Computed values

Formula	Symmetry	Method	Remark	Formation energy [eV per atom]
ordered RbSbS$_{0.5}$Te$_{0.5}$Se	P1, No. 1	PBEsol	-	-0.6
YTiNO2	I212121	r²SCAN+D3(BJ)-ATM	-	-3.0
AuAgCuZn	F-43m	LDA	-	-0.1
AlB$_4$P$_5$	R3m, no. 160	LAK	doubtful: it includes the strain energy of another functional's geometry	-0.3
NaAgCdSiS$_2$Se$_2$	P1, no. 1	r2SCAN	-	-0.7
ordered GeS$_{0.5}$Te$_{0.5}$Se	Cm, No. 8	RPA@r²SCAN	doubtful: it includes the strain energy of another functional's geometry	-0.2
MnCu8	I4/mmm	PBEsol	not the ground state	0.1
CsTlHgS$_2$ (cesium thallium mercury sulfide)	P2/c, no. 13	r2SCAN	-	-0.7